Computed values

MnAlB (C2/m), +3.6% (001) biaxial strain
functional: PET-OMat-S (machine-learned potential)
volume per atom: 10.9 Å^3/atom